Calculated properties

r2SCAN meta-GGA run on AgAuZn14 (space group Amm2) finished: silver 4d density of states at the Fermi energy per eV per silver atom = 0.033, gold 5d density of states at the Fermi energy per eV per gold atom = 0.046, zinc 3d density of states at the Fermi energy per eV per zinc atom = 0.005
r2SCAN meta-GGA run on TaNiPd (space group Cmcm) finished: average Bader volume of Ta = 13.6 Å^3, average Bader volume of Ni = 12.8 Å^3, average Bader volume of Pd = 15.9 Å^3
r2SCAN meta-GGA run on YAuGa2 (space group Cmcm) (remark: metallic, and in good metals electrons carry most of the heat) finished: Pugh's ratio B/G = 2.14, longitudinal sound velocity vL = 4.19 km s⁻¹, transverse elastic wave velocity vt = 2.25 km s⁻¹, mean sound speed = 2.51 km s⁻¹, Debye characteristic temperature = 280 K, minimum lattice thermal conductivity = 0.68 W/m·K
r2SCAN meta-GGA run on tetragonal LaNiAl3 (space group I4mm, tetragonal) finished: λ at the reflectance dip = 520 nm, reflectivity at the bottom of the spectral dip = 51 %
r2SCAN meta-GGA run on monoclinic Au2ZnAl (space group C2/m, monoclinic) finished: resistivity × MFP, worst axis = 11.9 ×10⁻¹⁶ Ω m²
GW (G₀W₀@r²SCAN) run on rhombohedral Sr6CaHf(BO3)6 (space group R-3, rhombohedral) finished: calculated Eg (direct) = 7.72 eV, spectral weight of the quasiparticle peak at the VBM = 0.79, Z(CBM) = 0.85, calculated SOC-corrected band gap = 7.65 eV, calculated Eg^dir (with SOC) = 7.69 eV
HSE06 hybrid DFT run on monoclinic C16H14N2O4Pb (space group C2/c, monoclinic) finished: calculated E_gap = 3.25 eV
r2SCAN meta-GGA run on tetragonal Sr2Au3Zn4Al (space group P-4m2, tetragonal) finished: intensity reflection coefficient at 450 nm = 66 %, intensity reflection coefficient at 550 nm = 71 %, intensity reflection coefficient at 633 nm = 70 %, intensity reflection coefficient at 650 nm = 70 %
r2SCAN meta-GGA run on tetragonal Y2Ni3AlSi4 (space group P-4m2, tetragonal) finished: shear modulus μ = 73.5 GPa, Young's modulus = 187 GPa, Poisson's ratio ν = 0.27, ρ = 5.37 g/cm3, bulk modulus −V(∂P/∂V) = 138 GPa, universal anisotropic index = 0.40
r²SCAN+rVV10 shifted to the HSE06 gap run on monoclinic C4H12N14O2 (space group P2_1/c, monoclinic) finished: refractive index at 589 nm in a direction 14° from the a axis = 1.56, refractive index along the b axis at 589 nm = 1.88, refractive index at 23° from [001] at a wavelength of 589 nm = 1.92
r²SCAN+rVV10 run on rhombohedral CsCmS2 (space group R-3m, rhombohedral) finished: E_hull = 0.0 meV atom⁻¹, E_coh = 4.83 eV/atom, ρ = 6.16 g/cm3, total magnetization = 0.00 μB per formula unit, DFT+SOC formation energy = -2.044 eV/atom
r2SCAN meta-GGA run on triclinic VO2F (space group P1, triclinic) finished: E_hull = 36 meV atom⁻¹, E_coh = 5.41 eV/atom, ρ = 3.46 g/cm3
r²SCAN+rVV10 run on monoclinic Ba2SrLaSe4 (space group P2/m, monoclinic) (remark: metallic, and in good metals electrons carry most of the heat) finished: Pugh's ratio B/G = 1.74, longitudinal sound velocity vL = 4.10 km s⁻¹, transverse elastic wave velocity vt = 2.34 km s⁻¹, mean sound speed = 2.60 km s⁻¹, Debye characteristic temperature = 243 K, minimum lattice thermal conductivity = 0.48 W/m·K
r²SCAN+rVV10 run on trigonal Cs2KBr3 (space group P-3m1, trigonal) finished: electron DOS effective mass = 0.38 m₀, CB effective density of states at 300 K = 5.9e+18 cm^-3, spacing of the two lowest CBs = 1.22 eV, valence-band hole effective mass = 5.2 m₀, hole DOS effective mass = 7.2 m₀, hole effective density of states (Nv) at 300 K = 4.8e+20 cm^-3
r2SCAN meta-GGA run on monoclinic Mg2BN2Br (space group C2/c, monoclinic) finished: dE_g/dP = 55.4 meV/GPa, calculated dE_g/d ln V = -3.88 eV, calculated change in the smallest direct energy gap per unit volumetric strain = -4.05 eV, bulk modulus −V(∂P/∂V) = 70.0 GPa
HSE06 hybrid DFT run on BaMo2F8 (space group Immm) finished: calculated E_gap = 4.23 eV
r²SCAN+rVV10 run on Tl3Nd2YTe6 (space group C2/m) finished: effective electron mass in the a direction = 0.41 m₀, effective electron mass in the b direction = 0.45 m₀, electron effective mass perpendicular to the ab plane = 3.9 m₀
r²SCAN+rVV10 shifted to the HSE06 gap run on rhombohedral Rb5CuSb2 (space group R-3m, rhombohedral) finished: calculated excess of the optical onset over the energy gap = 0.71 eV, absorption threshold for vertical transitions at α = 10 μm⁻¹ = 2.33 eV, α_direct at λ = 589 nm = 1.1 per μm, ideal solar cell efficiency for a 0.5 μm thick absorber with direct absorption only = 15.5 %
r2SCAN meta-GGA run on ScZrGaAl (space group P2/m) finished: 3d orbital population per Sc atom (occupied states) = 1.9, Sc 3d-band center vs. EF (occupied states) = -1.69 eV, 4d orbital population per Zr atom (occupied states) = 3.2, Zr 4d-band center vs. EF (occupied states) = -1.83 eV, 4s orbital population per Ga atom (occupied states) = 1.1, Ga 4s-band center vs. EF (occupied states) = -6.67 eV
r2SCAN meta-GGA run on hexagonal La2Ir12P7 (space group P-6, hexagonal) finished: optical absorption per unit volume of a small spherical particle in water between 400 and 700 nm = 11 μm²/μm³, optical absorption per unit volume of a small spherical particle in water between 700 and 1350 nm = 4.3 μm²/μm³
r2SCAN meta-GGA run on orthorhombic Y3MgRu (space group Fmmm, orthorhombic) finished: net magnetic moment μ = 0.04 μB/atom
r2SCAN meta-GGA run on BaSr2Ag3 (space group P4/mmm) finished: plasma frequency ωp = 3.91 eV, root-mean-square Fermi velocity = 4.62 ×10⁵ m/s, ρ·λ = 16.3 ×10⁻¹⁶ Ω m², ħω_p,min = 3.89 eV, maximum plasma frequency = 3.93 eV, ρλ product along the best axis = 16.0 ×10⁻¹⁶ Ω m²
r2SCAN meta-GGA run on monoclinic TaWSi4 (space group C2/m, monoclinic) finished: ⟨q_Bader⟩(Ta) = 0.94 e, ⟨q_Bader⟩(W) = 0.14 e, ⟨q_Bader⟩(Si) = -0.27 e
r2SCAN meta-GGA run on Mg2Pt3In (space group P-3m1) finished: interband ε2 at 0.5 eV = 72, interband ε2 at 0.75 eV = 20, interband ε2 at 1 eV = 9.7, interband ε2 at 1.25 eV = 8.3, interband ε2 at 1.5 eV = 9.2, interband ε2 at 2 eV = 9.8
r²SCAN+rVV10 run on monoclinic Ge3AsTe6 (space group P2_1/m, monoclinic) finished: ⟨q_Bader⟩(Ge) = 0.39 e, ⟨q_Bader⟩(As) = 0.04 e, ⟨q_Bader⟩(Te) = -0.20 e
r²SCAN+rVV10 run on monoclinic CdSbSe2Cl (space group C2/m, monoclinic), Mössbauer signal from 121Sb nuclei finished: δIS (Sb, rel. to InSb) = -6.26 mm/s, signed quadrupole coupling constant (QCC) of Sb = 7.90 mm/s, electric field gradient Vzz at Sb = -18.0 ×10²¹ V/m², quadrupole asymmetry parameter for antimony = 0.05
r²SCAN+U run on rhombohedral Li2MnWO6 (space group R3, rhombohedral) finished: me* = 0.71 m₀
r2SCAN meta-GGA run on tetragonal BaCaAg2 (space group P4/mmm, tetragonal) finished: unscreened plasma energy of the conduction electrons = 4.43 eV, ħω of the lowest plasmon = 6.93 eV, fraction of incident sunlight absorbed by an opaque specimen = 41 %, visible transmittance T_vis at a film thickness of 10 nm = 35 %, width of the hyperbolic frequency range = 0.00 eV, mean ε2 over 800–2500 nm (interband only, no Drude term) = 16
r²SCAN+rVV10 run on monoclinic RuCuSb6 (space group C2/m, monoclinic) finished: electric field gradient Vzz at Ru = 2.61 ×10²¹ V/m², quadrupole asymmetry parameter for ruthenium = 0.85, unsigned quadrupole coupling constant (QCC) of Ru = 29.1 MHz, highest pure quadrupole resonance frequency of ruthenium = 7.87 MHz, electric field gradient Vzz at Cu = 0.77 ×10²¹ V/m², quadrupole asymmetry parameter for copper = 0.95
r²SCAN+U run on orthorhombic Tl2CdFeF6 (space group Immm, orthorhombic) finished: maximum spin moment within an atomic sphere = 3.48 μ_B
r2SCAN meta-GGA run on NdAl3(BO3)4 (space group C2/c) finished: electron DOS effective mass = 3.0 m₀, CB effective density of states at 300 K = 1.3e+20 cm^-3, spacing of the two lowest CBs = 0.43 eV, valence-band hole effective mass = 5.0 m₀, hole DOS effective mass = 5.9 m₀, hole effective density of states (Nv) at 300 K = 3.6e+20 cm^-3
r2SCAN meta-GGA run on hexagonal EuSnSi3O9 (space group P-6c2, hexagonal) finished: electric field gradient Vzz at Si = 2.45 ×10²¹ V/m², quadrupole asymmetry parameter for silicon = 0.62